Calculated properties

Task: estimate the PBEsol (partly with r2SCAN force constants) + T-matrix and Boltzmann transport result for a Sb-on-Ga substitution (Sb(Ga)) in indium gallium zinc oxide (R3m) (ordered structure, +2 charge state, defect concentration 1×10²⁰ cm⁻³, electron-phonon scattering neglected) (remark: the same calculation in r2SCAN missed its lab check on dopants that give free carriers; the defect's scattering is probably a little low; the real, disordered material conducts heat much less well).
Answer: average rate of phonon scattering by defects at 0.5 THz 0.016 ns⁻¹, average rate of phonon scattering by defects at 1 THz 0.24 ns⁻¹, average rate of phonon scattering by defects at 1.5 THz 1.3 ns⁻¹, average rate of phonon scattering by defects at 2 THz 4.7 ns⁻¹, average rate of phonon scattering by defects at 3 THz 38 ns⁻¹ and average rate of phonon scattering by defects at 4 THz 58 ns⁻¹

Task: estimate the HSE06 (partly with r2SCAN force constants) + T-matrix and Boltzmann transport result for a Sb-on-Ga substitution (Sb(Ga)) in zinc-blende gallium phosphide (F4̄3m) (charge state +2, free-carrier scattering neglected, defect concentration 1 × 10²⁰ cm⁻³) (remark: the same calculation in r2SCAN missed its lab check on dopants that give free carriers; the defect's scattering is probably a little low).
Answer: average rate of phonon scattering by defects at 0.5 THz 0.0063 ns⁻¹, average rate of phonon scattering by defects at 1 THz 0.12 ns⁻¹, average rate of phonon scattering by defects at 1.5 THz 0.75 ns⁻¹, average rate of phonon scattering by defects at 2 THz 3.7 ns⁻¹ and average rate of phonon scattering by defects at 3 THz 46 ns⁻¹

Q: What does HSE06 (partly with r2SCAN force constants) + T-matrix and Boltzmann transport give for Ba at a substitutional site (Ba(C)) in carbon (Fd3̄m) (electrically neutral, 1x10^20 defects/cc) (remark: the same calculation in r2SCAN missed its lab check; from a small supercell, whose images affect the defect strongly)?
A: The average rate of phonon scattering by defects at 4 THz is 18 ns⁻¹, the average rate of phonon scattering by defects at 6 THz is 500 ns⁻¹, the average rate of phonon scattering by defects at 8 THz is 330 ns⁻¹, the average rate of phonon scattering by defects at 12 THz is 73 ns⁻¹, the average rate of phonon scattering by defects at 16 THz is 140 ns⁻¹ and the average rate of phonon scattering by defects at 24 THz is 180 ns⁻¹.

Task: estimate the r2SCAN + T-matrix and Boltzmann transport result for a Cu-on-Ga substitution (Cu(Ga)) in β-gallium oxide (Ga_oct site, q = 0, total spin moment 2 μ_B per defect, 1×10²⁰ defects cm⁻³) (remark: this method missed its lab check; leaves out scattering by the defect's spin or reorientation; the longest shear waves are probably too slow).
Answer: average rate of phonon scattering by defects at 1 THz 0.066 ns⁻¹

Task: estimate the PBEsol (partly with r2SCAN force constants) + T-matrix and Boltzmann transport result for Be on C's site in 3C-SiC (F-43m) (charge +4, Be relaxed off the site, like an interstitial beside a vacancy, no free-carrier scattering, 1e20 defects/cm³) (remark: the same calculation in r2SCAN missed its lab check on dopants that give free carriers; the defect's scattering is probably a little low; from a small supercell, whose images affect the defect strongly).
Answer: average rate of phonon scattering by defects at 2 THz 0.38 ns⁻¹, average rate of phonon scattering by defects at 3 THz 2.6 ns⁻¹, average rate of phonon scattering by defects at 4 THz 14 ns⁻¹, average rate of phonon scattering by defects at 6 THz 280 ns⁻¹, average rate of phonon scattering by defects at 8 THz 140 ns⁻¹ and average rate of phonon scattering by defects at 12 THz 140 ns⁻¹

Q: What does HSE06 (partly with r2SCAN force constants) + T-matrix and Boltzmann transport give for Se at a substitutional site (Se(Si)) in silicon-I (q = +1, S = 1/2, n_def = 1 × 10²⁰ cm⁻³, no scattering by free electrons or holes) (remark: the same calculation in r2SCAN missed its lab check on dopants that give free carriers; leaves out scattering by the defect's spin or reorientation; from a small supercell, whose images affect the defect strongly)?
A: The average rate of phonon scattering by defects at 1 THz is 0.32 ns⁻¹, the average rate of phonon scattering by defects at 1.5 THz is 1.9 ns⁻¹, the average rate of phonon scattering by defects at 2 THz is 8.5 ns⁻¹, the average rate of phonon scattering by defects at 3 THz is 230 ns⁻¹, the average rate of phonon scattering by defects at 4 THz is 150 ns⁻¹ and the average rate of phonon scattering by defects at 6 THz is 140 ns⁻¹.

Task: estimate the r2SCAN + T-matrix and Boltzmann transport result for a Zn interstitial defect (Znᵢ) in zinc-blende Ge₀.₅Si₀.₅ (ordered structure, neutral charge state, defect concentration 1×10²⁰ cm⁻³) (remark: this method missed its lab check; the real, disordered material conducts heat much less well).
Answer: average rate of phonon scattering by defects at 0.5 THz 0.019 ns⁻¹, average rate of phonon scattering by defects at 1 THz 0.41 ns⁻¹, average rate of phonon scattering by defects at 1.5 THz 4.1 ns⁻¹, average rate of phonon scattering by defects at 2 THz 71 ns⁻¹, average rate of phonon scattering by defects at 3 THz 75 ns⁻¹ and average rate of phonon scattering by defects at 4 THz 58 ns⁻¹

Q: What does r2SCAN + T-matrix and Boltzmann transport give for a Zn interstitial defect (Znᵢ) in zinc-blende gallium arsenide (charge state +2, free-carrier scattering neglected, defect concentration 1 × 10²⁰ cm⁻³) (remark: this method missed its lab check on dopants that give free carriers; the defect's scattering is probably a little low)?
A: The average rate of phonon scattering by defects at 0.5 THz is 0.024 ns⁻¹, the average rate of phonon scattering by defects at 1 THz is 0.79 ns⁻¹, the average rate of phonon scattering by defects at 1.5 THz is 23 ns⁻¹, the average rate of phonon scattering by defects at 2 THz is 83 ns⁻¹, the average rate of phonon scattering by defects at 3 THz is 38 ns⁻¹ and the average rate of phonon scattering by defects at 4 THz is 47 ns⁻¹.

Q: What does PBEsol (partly with r2SCAN force constants) + T-matrix and Boltzmann transport give for an As-on-Si substitution (As(Si)) in beta-silicon nitride (1×10²⁰ cm⁻³ defects in the -1 charge state, As displaced on relaxation into an interstitial–vacancy-like pair, without phonon–carrier scattering) (remark: the same calculation in r2SCAN missed its lab check on dopants that give free carriers; the defect's scattering is probably a little low; this method makes the pure crystal's conductivity far too high)?
A: The average rate of phonon scattering by defects at 2 THz is 1.6 ns⁻¹, the average rate of phonon scattering by defects at 3 THz is 14 ns⁻¹, the average rate of phonon scattering by defects at 4 THz is 140 ns⁻¹, the average rate of phonon scattering by defects at 6 THz is 150 ns⁻¹, the average rate of phonon scattering by defects at 8 THz is 170 ns⁻¹ and the average rate of phonon scattering by defects at 12 THz is 130 ns⁻¹.

Task: estimate the r2SCAN + T-matrix and Boltzmann transport result for an Ir-on-Al substitution (Ir(Al)) in wurtzite aluminum nitride (charge state +2, free-carrier scattering neglected, defect concentration 1 × 10²⁰ cm⁻³) (remark: this method missed its lab check on dopants that give free carriers; the defect's scattering is probably a little low).
Answer: average rate of phonon scattering by defects at 2 THz 73 ns⁻¹, average rate of phonon scattering by defects at 3 THz 270 ns⁻¹, average rate of phonon scattering by defects at 4 THz 230 ns⁻¹, average rate of phonon scattering by defects at 6 THz 74 ns⁻¹, average rate of phonon scattering by defects at 8 THz 110 ns⁻¹ and average rate of phonon scattering by defects at 12 THz 140 ns⁻¹